First-principles data

DFT (r2SCAN) run on Ni at the Σ13 (510)[001] symmetric tilt grain boundary in fcc Cu, substituting for Cu 1.8 Å from the boundary plane, one solute atom per 0.98 nm² (remark: this method missed its lab check) finished: ΔE_seg (bulk Cu substitutional reference, negative = exothermic segregation) = 0.01 eV